Simulation summary

Calculations on MgAg5Zn6 in Immm with r²SCAN yield an Ag 4d electron count per atom (filled states) of 9.9, an EF-referenced center of mass of the occupied Ag 4d partial DOS of -5.49 eV, a Zn 3d electron count per atom (filled states) of 10 and an EF-referenced center of mass of the occupied Zn 3d partial DOS of -7.89 eV.